Simulation summary

Crystal; Symmetry; Case; Theory; Remark; Result
intermetallic Hf3Cu2Zn9; C2/m; neutral point defect Zn_Hf (18-fold site), 28-atom supercell; r2SCAN; -; "average outward displacement of the defect's nearest neighbors 0.003 angstrom; maximum change in position of a host atom 0.057 angstrom"
intermetallic CaPd4Ga2Al; R-3m; neutral point defect Vac_Ga, 32-atom supercell; r2SCAN; -; "average outward displacement of the defect's nearest neighbors 0.005 angstrom; maximum change in position of a host atom 0.090 angstrom"
Ge1 O8 Ti3; Cmmm; neutral point defect Vac_O (site 2 of 3), 24-atom supercell; r2SCAN; -; "average outward displacement of the defect's nearest neighbors 0.306 angstrom; maximum change in position of a host atom 0.402 angstrom"
intermetallic Zr3MoRh2; P4/mmm; neutral point defect Mo_Zr (8-fold site), 24-atom supercell; r2SCAN; -; "average outward displacement of the defect's nearest neighbors -0.004 angstrom; maximum change in position of a host atom 0.120 angstrom"
dimagnesium iron hexahydride (Mg2FeH6); Fm-3m; neutral point defect Vac_H, 36-atom supercell; r2SCAN; -; "average outward displacement of the defect's nearest neighbors -0.004 angstrom; maximum change in position of a host atom 0.107 angstrom"
titanium tantalum aluminum carbide (TiTa5Al2C4); P-3m1; neutral point defect Ta_Al, 48-atom supercell; r2SCAN; doubtful: the cell, or its vacuum, may be too small for this result; average outward displacement of the defect's nearest neighbors 0.022 angstrom
lanthanum yttrium oxide (LaY3O6); R3; neutral point defect Vac_La, 70-atom supercell; HSE06; -; "average outward displacement of the defect's nearest neighbors 0.323 angstrom; maximum change in position of a host atom 0.343 angstrom"
Ti2V5W5; P3m1; neutral Ti vacancy (14-fold site), 36-atom cell; r2SCAN; -; "average outward displacement of the defect's nearest neighbors -0.045 angstrom; maximum change in position of a host atom 0.109 angstrom"
strontium molybdenum oxide (Sr3MoO6); R-3; neutral point defect Vac_O (site 1 of 2), 40-atom supercell; HSE06; -; "average outward displacement of the defect's nearest neighbors 0.115 angstrom; maximum change in position of a host atom 1.146 angstrom"
HfTi4C2N3; R3m; neutral C vacancy (next to 6 Ti), 40-atom cell; r2SCAN; -; "average outward displacement of the defect's nearest neighbors 0.094 angstrom; maximum change in position of a host atom 0.096 angstrom"
lithium manganese tin selenide (Li2MnSnSe4); I-4; neutral point defect Vac_Se, 32-atom supercell; r2SCAN; -; "average outward displacement of the defect's nearest neighbors 0.071 angstrom; maximum change in position of a host atom 0.673 angstrom"
intermetallic Pd6CuGa; P4/mmm; neutral point defect Vac_Cu, 32-atom supercell; r2SCAN; -; "average outward displacement of the defect's nearest neighbors -0.006 angstrom; maximum change in position of a host atom 0.015 angstrom"